DFT results

MACE-MPA-0 (machine-learned potential) predicts that Co2Fe2MnNi7 (space group P2/m) has an E_f of -0.07 eV/atom. DFT-LDA predicts that the neutral point defect v_Ge in GeN4Si2 (space group P21/m) (28-atom supercell) (remark: doubtful: the moment doesn't fit the electron count, so bands are partly filled on this k-mesh) has a net μ_spin per cell of 1.851 Bohr magnetons and a largest on-site spin moment of 0.581 Bohr magnetons. r2SCAN+D3(BJ) gives a free-standing 2D crystal of SSe7W4 (space group R3m) (2-layer-thick film) (remark: doubtful) an electron affinity of 3.61 eV. DFT (PBEsol) predicts that the (100) surface of Ga2AlPAs2 (space group I-4m2) (4.0 Å film) has an electron affinity of 3.81 eV. MEAM (force field) predicts that Al4Co (space group R-3m) (remark: without LO-TO splitting) has an ω_max(Γ) of 343 1/cm. r2SCAN+rVV10 gives the (110) face of PbSe5Sn4 (space group I4/mmm) (film thickness 6.0 Å) a VBM depth below vacuum of 4.04 eV. DFT (PBEsol) predicts that the (010) surface of Ta4V (space group Fmmm) (4.6 Å film) has a vacuum work function of 4.67 eV. DFT (PBEsol) predicts that the neutral point defect H_i in F6NiPt (space group R-3) (32-atom supercell) has a calculated largest gap near EF of 0.649 eV and a calculated energy separation between the highest filled and lowest empty states of 0.000 eV. DFT (PBE) predicts that the (101) face of tetrataenite (FeNi) (film thickness 10.3 Å) has a net spin moment of 1.68 μ_B/atom. DFT (PBE) gives the (001) face of AgO4Sr2 (space group I4/mmm) (film thickness 12.5 Å) a vacuum work function of 4.10 eV. DFT (PBEsol) predicts that a neutral Ge-on-Si antisite (next to 1 C) in Si3CGe2 (space group Cm) (30-atom cell, from the pure elements) has a formation energy of 0.34 eV. r2SCAN+D3(BJ) predicts that the (10-10) face of Mg2S3Sn (space group P-3m1) (film thickness 13.1 Å) has a specific surface energy of 0.87 J/m^2. DFT (PBEsol) predicts that NiO8SiTiZn3 (space group R3m) has a ρ of 5.417 g/cc, a ⟨dNN⟩ of 1.830 Å, a unit-cell parameter a of 5.849 Å, a unit cell dimension c of 14.24 Å, an average distance d_avg from Ni to the 6 nearest atoms of 2.067 Å and an average distance d_avg from Zn to the 6 nearest atoms of 2.092 Å. SevenNet-l3i5 (machine-learned potential) predicts that the (100) face of Al3As2Sb (space group I-4m2) (film thickness 6.3 Å) has a specific surface energy of 0.57 J/m^2. r2SCAN meta-GGA predicts that B2 LiMg has a K0 of 27 GPa. PBE+D3(BJ) predicts that a free-standing 2D crystal of MoNb2S8W (space group Cm) (2-layer-thick film) has a cleaving energy of 0.62 J/m^2. optB88-vdW predicts that V substituting for Ta in TaCrMoC3 (space group P3m1) (under +1% of biaxial strain in the (0001) plane, 25% V) has a DOS near EF (about ±0.4 eV) of 0.534 states/eV per atom, a DOS spin polarization near EF of 11.08 %, a net μ_spin per cell of 5.993 Bohr magnetons and a largest on-site spin moment of 1.797 Bohr magnetons. DFT (PBEsol) gives Ag4SSb4Se7 (space group R3m) an atomic volume of 22.5 Å^3/atom. r2SCAN+rVV10 gives a free-standing 2D crystal of Bi2GeTe4 (space group R3m) (1L) (remark: doubtful) a VBM depth below vacuum of 4.78 eV. DFT (PBEsol) gives the (110) face of anatase-type O2Zr (film thickness 5.6 Å) a VBM depth below vacuum of 6.70 eV. MACE-MPA-0+D3(BJ) (machine-learned potential) gives GeN2Zn (space group R3m) a K0 of 153 GPa. DFT (PBEsol) gives Pb2Ge5Si5 (space group P3m1) a unit-cell parameter a of 4.074 Å and a unit cell dimension c of 20.13 Å. DFT (PBEsol) predicts that the (010) face of HgP4 (space group P21/c) (film thickness 10.4 Å) has an electron affinity of 4.48 eV. DFT (PBE) gives the (001) surface of Mg2Zn (space group C2/c) (5.0 Å film) a vacuum work function of 3.77 eV. r2SCAN meta-GGA predicts that a neutral Cd vacancy (site 1 of 5) in Cd5S3Se2 (space group Cm) (30-atom cell) (remark: doubtful: the moment doesn't fit the electron count, so bands are partly filled on this k-mesh) has a net μ_spin per cell of 1.46 Bohr magnetons and a largest on-site spin moment of 0.199 Bohr magnetons. PET-MAD-S 1.6 (machine-learned potential) gives the neutral point defect v_Lu in B2 LuMg (space group Pm-3m) (Mg-rich case, periodic cell with 32 atoms) a formation energy of 1.43 eV. DFT (PBEsol) gives a free-standing 2D crystal of BiInSe2Te (space group R3m) (3-layer-thick film) (remark: doubtful) an electron affinity of 4.90 eV. DFT (PBEsol) gives Au2Br5IRb2 (space group P1) an aggregate compressional wave velocity VP of 1.987 km s⁻¹, an isotropic aggregate VS of 0.956 km s⁻¹ and a ΘD (elastic) of 99.28 K. DFT-LDA gives a free-standing 2D crystal of HfSe2Te2Zr (space group Pm) (1L) a DOS near EF (about ±0.2 eV) of 0.219 states/eV per atom. PBE+D3(BJ) gives Br substituting for S (next to 3 V) in WVS4 (space group P-6m2) (1 in 16) a DOS near EF (about ±0.4 eV) of 0.314 states/eV per atom. PET-OMat-S (machine-learned potential) predicts that the (10-10) face of N3Sc2Y (space group P-3m1) (film thickness 8.4 Å) has a specific surface energy of 2.66 J/m^2. DFT-LDA gives the (110) face of InN2Sc (space group P4/mmm) (film thickness 9.0 Å) a specific surface energy of 1.16 J/m^2.